First-principles data

formula & symmetry & case & functional & result \\
\hline
Pa3LiO8 & C2 & - & hybrid DFT (HSE06) & calculated lowest direct bandgap 4.90 eV; density 8.99 g/cm³; energy relative to the most stable decomposition products 5 meV per atom \\
Ag2Ca3Cl8 & R-3m & - & DFT (r2SCAN) & average volume per atom 27.2 Å³ per atom \\
A15 Nb3Te (110) surface & - & - & DFT-LDA & workfunction 4.20 eV \\
Ga4Cu4Ti3 & Immm & - & DFT (r2SCAN) & shear modulus of elasticity 78 GPa; modulus of elasticity in tension 196 GPa \\
KYTe2 & R-3m & (10-14) surface & r2SCAN+rVV10 & surface energy σ 0.41 J/m2 \\
BiGeTe3 & R-3 & - & vdW-DF-cx & formation enthalpy -0.13 eV/atom \\
ZnLiAsO4 & I-4 & - & hybrid DFT (HSE06) & calculated lowest direct bandgap 5.51 eV; bandgap calculated with spin–orbit coupling (SOC) 5.23 eV \\
Sn4Ga2Mn6Tm & P6/mmm & - & DFT (r2SCAN) & average volume per atom 18.0 Å³ per atom \\
Bi7Ca12Ge12SbO48 & R-3 & - & r2SCANh & calculated electronic band gap 3.45 eV \\
In4SeS5 & Pmmn & - & hybrid DFT (HSE06) & calculated electronic band gap 1.26 eV \\
Mg(NO3)2 (magnesium nitrate) & Pa-3 & - & DFT (r2SCAN) & average volume per atom 12.0 Å³ per atom \\
Zn2Zr3O & P4132 & Ni interstitial & DFT (r2SCAN) & binding energy Eb of one inserted Ni atom -1.50 eV; ΔV_rel(Ni_i) 13.8 Å³; change in total magnetic moment of the cell on adding one Ni atom -2.43 μ_B \\
V5Li4O10 & P1 & - & r2SCAN+U & shear modulus of elasticity 69 GPa; modulus of elasticity in tension 171 GPa \\
Ni2Ba2Si (0001) surface & R-3m & - & DFT (r2SCAN) & hydrogen adsorption energy calculated with the r²SCAN functional -0.74 eV; r²SCAN adsorption energy of CH3 -0.06 eV; r2SCAN adsorption energy of H relative to that of CH3 -0.68 eV \\
johnbaumite (Ca5As3O13H) & P63 & - & hybrid DFT (HSE06) & calculated electronic band gap 6.13 eV \\
NiGd2O4 & I4/mmm & - & r2SCAN+U+rVV10 & site magnetic moment (max.) 6.83 μ_B; magnetic polarization J 0.00 T; energy of the lowest non-ferromagnetic order relative to the ferromagnetic state -60 meV per magnetic atom \\